DFT results

Crystal  Space group  System  Method  ²⁷Al C_Q [MHz]  N↑ − N↓ in the atom's Voronoi cell [electrons]
wurtzite AlN  P6₃mc, hexagonal  osmium-for-aluminum substitution (OsAl), charge 0, spin 1/2, about Cs symmetry, nucleus: Al with 4 N at 1.89 to 1.92 Å, 3.3 Å from the atom with the most spin, mean of 2 alike  PBEsol on HSE06 geometries  3.27  0.002